Simulation summary

- N_O in amorphous In-Ga-Zn-O (In:Ga:Zn = 4:2:3), at an O site originally bonded to Ga at 1.83 Å, Zn at 2.03 Å, In at 2.18 Å, Fermi level at the conduction band minimum, against ½N2 and ½O2: DD-PBE0 (remark: a learned potential made the glass; not checked against measurements, and a related check on crystals missed; one site in one model) formation energy in charge state +1 5.44 eV, formation energy in charge state -1 3.72 eV